Calculated properties

At the DFT (PBEsol) level, Bi2NbO10Ta in Pm, monoclinic (same cell size and shape as TaNbV2O10) shows an orientationally averaged effective hole mass (harmonic average) of 3.398 m_0. At the DFT-LDA level, O9Pb3SnTi2 in Cm, monoclinic (+1% axial strain along [010] at fixed cross-section) shows an orientationally averaged effective hole mass (harmonic average) of 0.607 m_0, an E_strained − E_unstrained of 1.050 meV/atom and a uniaxial stress (tension positive) of 2.699 GPa. At the DFT (PBEsol) level, AlGa2O6Sc in P1, triclinic (biaxial ε∥ = +1.5%, (100) plane) (remark: doubtful) shows an orientationally averaged effective hole mass (harmonic average) of 3.370 m_0. At the DFT (PBEsol) level, LaLuO6Sc2 in P-3m1, trigonal shows an orientationally averaged effective hole mass (harmonic average) of 1.974 m_0. At the PBE+D3 level, GeIn2O7Si in Cm, monoclinic ((001) plane strained biaxially by +3.6%, remaining dimensions unchanged) (remark: doubtful) shows an orientationally averaged effective hole mass (harmonic average) of 1.640 m_0. According to DFT-LDA, MoSeTe in P-6m2 (remark: doubtful) has an orientationally averaged effective hole mass (harmonic average) of 0.979 m_0. According to DFT (PBEsol), BaO3P in P2_1/c, monoclinic (+3% axial strain along [100] at fixed cross-section) has an orientationally averaged effective hole mass (harmonic average) of 3.161 m_0, an E_strained − E_unstrained of 2.675 meV/atom and a uniaxial stress (tension positive) of 1.774 GPa. At the LAK level, M'-lutetium orthotantalate shows an orientationally averaged effective hole mass (harmonic average) of 2.260 m_0. At the DFT (PBE) level, a two-dimensional crystal of tungsten disulphide (remark: doubtful) shows an orientationally averaged effective hole mass (harmonic average) of 0.410 m_0. According to DFT (PBE), GeO4Sn in Cmmm, orthorhombic (biaxial ε∥ = +1.5%, (010) plane) (remark: doubtful: the gap is so narrow that the bands may be inverted) has an orientationally averaged effective hole mass (harmonic average) of 1.430 m_0. At the DFT-LDA level, Al2AsP in R3m, rhombohedral shows an orientationally averaged effective hole mass (harmonic average) of 0.306 m_0, a VRH shear modulus G of 44.17 GPa, a polycrystalline Young's modulus (Hill) of 112.4 GPa, an elastic constant C11 of 150.2 GPa and an elastic constant C12 of 53.35 GPa. At the DFT-LDA level, N8Si3Zr3 in R3, rhombohedral shows an orientationally averaged effective hole mass (harmonic average) of 1.419 m_0.